Compound; Symmetry; Method; Remark; Calculated exciton binding energy Eb accounted for in the optical band gap [eV]
Sc2GeTe4; R-3m, no. 166; the Wannier-Mott model (on r2SCAN's masses and permittivity); by the Wannier-Mott model; 0.03
LiZnP; F-43m; the Wannier-Mott model (on r2SCAN's masses and permittivity); by the Wannier-Mott model; 0.02
ordered ZnSn0.5Ge0.5N2; Pmn2_1, no. 31; the Wannier-Mott model (on r2SCAN's masses and permittivity); by the Wannier-Mott model; 0.03
Sr2AgTaO6; P2_1/m, no. 11; the Wannier-Mott model (on r2SCAN's masses and permittivity); by the Wannier-Mott model; 0.20
SrMo5O8; P21/c; the Wannier-Mott model (on r2SCAN's masses and permittivity); by the Wannier-Mott model; 0.04
CdAlSbSe; R3m, no. 160; the Wannier-Mott model (on r2SCAN's masses and permittivity); by the Wannier-Mott model; 0.02
BaMg2Sb2; P-3m1, no. 164; the Wannier-Mott model (on r2SCAN's masses and permittivity); by the Wannier-Mott model; 0.06
PtSnO4; P2/m; the Wannier-Mott model (r2SCAN, capped by the Bethe-Salpeter equation); by the Wannier-Mott model; 0.24
ScInTe3; Cmc2_1, no. 36; the Wannier-Mott model (on r2SCAN's masses and permittivity); by the Wannier-Mott model; 0.03
Ag2HgGeTe4; I-4, no. 82; the Wannier-Mott model (on r2SCAN's masses and permittivity); by the Wannier-Mott model; 0.00
Al2GeSe; I-42d; the Wannier-Mott model (on r2SCAN's masses and permittivity); by the Wannier-Mott model; 0.03
Zn2GeSiN4; Pmn21; the Wannier-Mott model (on r2SCAN's masses and permittivity); by the Wannier-Mott model; 0.11
ordered In0.5Ga0.5N; I-42d, no. 122; the Wannier-Mott model (on r2SCAN's masses and permittivity); by the Wannier-Mott model; 0.02
MgZn2Se3; Cc, no. 9; the Wannier-Mott model (on r2SCAN's masses and permittivity); by the Wannier-Mott model; 0.05